DFT results

Mo4Ag (Fmmm), (010) surface plane, film thickness 4.4 Å by DFT-LDA → workfunction 4.90 eV
Mn2AuAl (Pmmm), (110) surface plane, film thickness 4.5 Å by DFT (PBE) → workfunction 4.50 eV
HfSTe (P3m1), two-dimensional crystal, 1-layer-thick film by PBE+D3(BJ) (remark: doubtful) → workfunction 4.59 eV
PdNi (R-3m), (11-20) surface, 8.0 Å film by DFT (PBEsol) → workfunction 4.77 eV
NbWO4 (Cm), two-dimensional crystal, 2-layer-thick film by PBE+D3(BJ) → workfunction 7.20 eV
sodium zinc antimonide, (100)-oriented film, about 9 Å thick, with mercury in place of the outermost zinc by DFT-LDA → workfunction 3.73 eV
delta′-dititanium nitride, (001) surface plane, film thickness 6.6 Å by DFT (r2SCAN) → workfunction 3.59 eV
2H-niobium disulfide (P6_3/mmc), two-dimensional crystal, 1-layer-thick film by rVV10 → workfunction 6.20 eV